[PBE0-D3(BJ)//ωB97X-D3(BJ)] gas-phase dissociative electron attachment e⁻ + PMe2(tBu) → PMe(tBu) + CH3⁻ (remark: not checked against measurements): thermodynamic threshold (T = 0 K) = 3.10 eV
[CCSD(T)//ωB97X-D3(BJ)] the gas-phase dissociative ionization e⁻ + Sc(OMe)3 → Sc(OMe)2 + OCH3⁺ (rearranged) + 2 e⁻ (remark: not checked against measurements): thermodynamic threshold (T = 0 K) = 12.16 eV
[ωB97M-V//ωB97X-D3(BJ)] gas-phase dissociative ionization e⁻ + Fe(chd)(CO)3 → Fe(CO)3⁺ + chd + 2 e⁻, chd: 1,3-cyclohexadiene (remark: not checked against measurements; far from the other functionals): thermodynamic threshold (T = 0 K) = 8.98 eV
[ωB97M-V//ωB97X-D3(BJ)] gas-phase ion-pair formation e⁻ + GaMe3(py) → GaMe2(py)⁺ + CH3⁻ + e⁻, py: pyridine (remark: not checked against measurements): thermodynamic threshold (T = 0 K) = 7.76 eV
[r²SCAN-D4//ωB97X-D3(BJ)] gas-phase dissociative electron attachment e⁻ + GaMe3(py) → GaMe3⁻ + pyridine, py: pyridine (remark: not checked against measurements): thermodynamic threshold (T = 0 K) = 0.86 eV
[PBE0-D3(BJ)//ωB97X-D3(BJ)] gas-phase dissociative electron attachment e⁻ + As(SMe)3 → As(SMe)2⁻ + SMe (remark: not checked against measurements): thermodynamic threshold (T = 0 K) = 0.77 eV
[CCSD(T)//ωB97X-D3(BJ)] the gas-phase dissociative electron attachment e⁻ + SbCl2(NHtBu) → SbCl(NHtBu) + Cl⁻ (remark: not checked against measurements): thermodynamic threshold (T = 0 K) = -0.03 eV
[B2GP-PLYP-D3(BJ)//ωB97X-D3(BJ)] gas-phase dissociative attachment (e + Cr(CO)4(PF3) → CO + Cr(CO)3(PF3)⁻) (remark: not checked against measurements): thermodynamic threshold (T = 0 K) = -0.19 eV
[ωB97M-V//ωB97X-D3(BJ)] the gas-phase dissociative electron attachment e⁻ + WO2(OtBu)2 → WO(OtBu)2 + O⁻ (remark: not checked against measurements): thermodynamic threshold (T = 0 K) = 5.33 eV
[CCSD(T)//ωB97X-D3(BJ)] the gas-phase dissociative ionization e⁻ + ZrCl2(OiPr) → ZrCl(OiPr) + Cl⁺ + 2 e⁻ (remark: not checked against measurements; a ground state's spin is unsure): thermodynamic threshold (T = 0 K) = 18.33 eV
[ωB97M-V//ωB97X-D3(BJ)] gas-phase dissociative electron attachment e⁻ + MnCp(CO)(OH2) → Mn(CO)(OH2)⁻ (as loosely held pieces) + Cp (remark: not checked against measurements; a ground state's spin is unsure; spin-contaminated): thermodynamic threshold (T = 0 K) = 2.60 eV
[r²SCAN-D4//ωB97X-D3(BJ)] gas-phase ion-pair formation e⁻ + Ni(allyl)(hfac) → Ni(hfac)⁻ + allyl⁺ + e⁻, hfac: hexafluoroacetylacetonato (remark: not checked against measurements; a ground state's spin is unsure): thermodynamic threshold (T = 0 K) = 9.54 eV